Q: What does r2SCAN give for CsNa2TaSe4 in I-42m?
A: The V/N is 33 Å³/atom.

Task: estimate the rVV10 result for NbRe2Se2Te4 in P3m1 (remark: without LO-TO splitting).
Answer: maximum zone-center phonon frequency (no LO-TO splitting) 262 cm-1

Task: estimate the MACE-MPA-0 (machine-learned potential) result for In2Ga3P4As in Cm (uniaxially strained by -1% along [100]).
Answer: strain energy per atom 0.792 meV/atom and uniaxial stress (+ tensile, − compressive) -1.072 GPa

Q: What does HSE06 give for LaNi12B6 in R-3m?
A: The calculated energy gap is 0.0 eV.
In experiments on LaNi12B6 (phase not stated), the band gap is 0 eV (a metal, no gap).

Q: What does HSE06 give for TaIr2 in Fd-3m?
A: The lowest zone-centre optic mode frequency (negative when imaginary) is -126.3 cm-1.

Task: estimate the HSE06 result for MgCdC2N4 in R-3m (keeping the MgZnC2N4 lattice).
Answer: m_e* 0.85 mₑ

Q: What does MACE-MPA-0 (machine-learned potential) give for Pb5HgSe3Te3 in P3m1?
A: The V/N is 32 Å³/atom.

Q: What does r2SCAN give for ScMn2B6 in Immm ((110)-layered antiferromagnetic order)?
A: The magnetic moment per atom is 0.0 Bohr magnetons per atom.

Task: estimate the HSE06 result for Co5Ti6 in Immm.
Answer: density of states within about 0.4 eV of the Fermi energy 0.707 states/eV per atom

Q: What does rev-vdW-DF2 give for Sc2Rh4PbAl in P4/mmm?
A: The density of states within about 0.2 eV of the Fermi energy is 0.314 states/eV per atom.

Q: What does PBEsol give for Li8Si in I4/mmm?
A: The E_f is -0.1 eV per atom.

Task: estimate the PET-OMat-S (machine-learned potential) result for Co4Cu5Ni in P2/m.
Answer: E_f 0.2 eV per atom

Q: What does PBEsol give for Y2ScIrAl3Sn2 in Amm2 (remark: without LO-TO splitting)?
A: The maximum zone-center phonon frequency (no LO-TO splitting) is 360 cm-1.

Q: What does MS-PBEl give for CdMg3Se4 in I-42m?
A: The E_f is -1.1 eV per atom.

Task: estimate the PBEsol result for In5P2As3 in I-4m2 (under biaxial strain of -0.8% in the (110) plane).
Answer: V/N 27 Å³/atom

Q: What does TASK give for RbNa2Ag3P2 in R-3m?
A: The m_e* is 0.25 mₑ.